InCa4Ge4 in C2/c / DFT (r2SCAN) / plasma frequency 1.79 eV / rms Fermi velocity 3.60 ×10⁵ m/s / resistivity times mean free path 58.1 ×10⁻¹⁶ Ω m² / lowest plasma frequency 1.47 eV / highest plasma frequency 2.24 eV / resistivity times mean free path along best axis 41.9 ×10⁻¹⁶ Ω m²
CsPHSe3 in C2/m / r²SCAN+rVV10 / electron density of states mass 0.84 m_e / effective density of conduction states at 300 K 1.9e+19 per cm³ / distance to the next conduction band 0.10 eV / hole mass 0.93 m_e / hole density of states mass 1.1 m_e / effective density of valence states at 300 K 2.7e+19 per cm³
RhTa2Hf2 in I4/mmm / DFT (r2SCAN) / unscreened plasma energy of free electrons 4.80 eV / least unscreened plasma energy over polarisations 2.93 eV / lowest plasmon 20.11 eV / plasmonic quality −ε1/ε2 at 633 nm 0.12 / sunlight absorbed by an opaque piece 37 % / daylight through a 10 nm film 24 %
Sc3SbTe3 in I4_132 / r²SCAN+rVV10 / states at the Fermi level per eV per atom of its element (Sc 3d) 0.078 / states at the Fermi level per eV per atom of its element (Sb 5s) 0.00 / states at the Fermi level per eV per atom of its element (Sb 5p) 0.049 / states at the Fermi level per eV per atom of its element (Te 5s) 0.00 / states at the Fermi level per eV per atom of its element (Te 5p) 0.038
Zn4Cu4Ca3 in Immm / DFT (r2SCAN) / permittivity at 633 nm (ε1) -16 / permittivity at 633 nm (ε2) 8.0
AlTiHf2 in P4/mmm / DFT (r2SCAN) / magnetic moment 0.00 μB per atom
GaNiCoTi in F-43m / DFT (r2SCAN) / electrons per atom (filled shells, Ti 3d) 3.0 / band centre from the Fermi level (filled shells, Ti 3d) -2.49 eV / electrons per atom (filled shells, Co 3d) 7.8 / band centre from the Fermi level (filled shells, Co 3d) -2.49 eV / electrons per atom (filled shells, Ni 3d) 8.8 / band centre from the Fermi level (filled shells, Ni 3d) -2.77 eV
Co2TlRb2F7 in Imm2 / r²SCAN+U / nearest neighbours (Co–F) 2.03 Å / nearest neighbours (Rb–F) 2.83 Å / nearest neighbours (Tl–F) 2.90 Å
Re4Al11 in P-1 / DFT (r2SCAN) / mean interband ε2 from 800 to 2500 nm 5.4
ZrSrCl6 in R-3 / r²SCAN+rVV10 / mean Bader basin volume (Sr) 19.2 Å³ / mean Bader basin volume (Zr) 11.6 Å³ / mean Bader basin volume (Cl) 32.1 Å³
SrTiF6 (strontium hexafluorotitanate) in Fm-3m / DFT (r2SCAN) / bulk over shear modulus 2.70 / longitudinal sound speed 5.51 km/s / transverse sound speed 2.74 km/s / mean sound speed 3.08 km/s / Debye temperature 339 K / minimum lattice thermal conductivity 0.84 W/(m K)
VBaSbO6 in P-31c / DFT (r2SCAN) / formation energy -2.37 eV per atom
Sn3PS4Cl3 in R3 / r²SCAN+rVV10 / hole mass (in the ab plane) 15 m_e / hole mass (along c) 0.30 m_e
KMnCO7P in P2_1 / hybrid DFT (HSE06) / computed least direct gap 3.49 eV
RhInMgO4 in P4_122 / hybrid DFT (HSE06) / computed least direct gap 3.42 eV / computed band gap with spin-orbit coupling 3.28 eV
GaCoCrV in F-43m / r²SCAN + SOC / orbital moments (spins along a, Co) -0.028 μB
ScAgSrTe3 in P2_1/m / r²SCAN+rVV10 / distance to the next valence band 0.09 eV
Rb2AsH in Cmcm / r²SCAN+rVV10 / hole mass (along b) 1.4 m_e / hole mass (along c) 5.9 m_e / hole mass (along a) 6.1 m_e
Tl3VO4 in Imm2 / DFT (r2SCAN) / distance to the next valence band 1.03 eV
ZrVGe in P4/nmm / DFT (r2SCAN) / absorption of a small sphere in water (400 to 700 nm) 14 μm²/μm³ / absorption of a small sphere in water (700 to 1350 nm) 4.3 μm²/μm³
ZnRh4ZrSc2 in R-3m / DFT (r2SCAN) / plasma frequency 3.43 eV / rms Fermi velocity 5.21 ×10⁵ m/s / resistivity times mean free path 23.9 ×10⁻¹⁶ Ω m² / lowest plasma frequency 3.35 eV / highest plasma frequency 3.46 eV / resistivity times mean free path along best axis 23.3 ×10⁻¹⁶ Ω m²
EuFe2P2 in I4/mmm / DFT (r2SCAN) / states at the Fermi level 0.25 per eV per atom
OsRa3O6 in I4/m / DFT (r2SCAN) / plasma frequency 0.70 eV / rms Fermi velocity 1.14 ×10⁵ m/s / resistivity times mean free path 151 ×10⁻¹⁶ Ω m² / lowest plasma frequency 0.19 eV / highest plasma frequency 0.85 eV / resistivity times mean free path along best axis 105 ×10⁻¹⁶ Ω m²
ZrTi2NiPd3As4 in Pm / DFT (r2SCAN) / mean Bader charge (Zr) 1.62 e / mean Bader charge (Ti) 1.47 e / mean Bader charge (Ni) -0.14 e / mean Bader charge (Pd) -0.42 e / mean Bader charge (As) -0.79 e
Rh3ZrSc2 in P4/mmm / DFT (r2SCAN) / states at the Fermi level 0.64 per eV per atom
ordered Mg0.75Cd0.25Se in P-43m / r²SCAN+rVV10 / distance to the next valence band 0.00 eV
Na2K4SbAs in P-6m2 / r²SCAN + SOC / valence spin splitting 0.00 meV / conduction spin splitting 0.00 meV
Cs3PrP2O8 in P-3m1 / hybrid DFT (HSE06) (remark: 4f levels left out) / computed band gap 6.30 eV
Y2BiSbO8 in Cmmm / DFT (r2SCAN) / hole mass (along a) 2.1 m_e / hole mass (along b) 2.3 m_e / hole mass (along c) 2.5 m_e
Au3Mg2Sc in P-3m1 / DFT (r2SCAN) (remark: metallic, and in good metals electrons carry most of the heat) / bulk over shear modulus 2.82 / longitudinal sound speed 3.75 km/s / transverse sound speed 1.84 km/s / mean sound speed 2.06 km/s / Debye temperature 234 K / minimum lattice thermal conductivity 0.60 W/(m K)
Cd2CaTeO6 in P2_1/c / hybrid DFT (HSE06) / computed least direct gap 3.45 eV / computed band gap with spin-orbit coupling 3.45 eV / computed least direct gap with spin-orbit coupling 3.45 eV
Y4Pd3Ga in Pmm2 / DFT (r2SCAN) / mean Bader charge (Y) 1.63 e / mean Bader charge (Pd) -1.69 e / mean Bader charge (Ga) -1.42 e